First-principles data

tetragonal Ag4Bi3SbO4S4 (space group I4mm, No. 107); HSE06+D3 (remark: doubtful: the cell and its end members may not have kept one structure); energy of mixing from AgBiOS and AgSbOS in the P4/nmm structure -8.187 meV/atom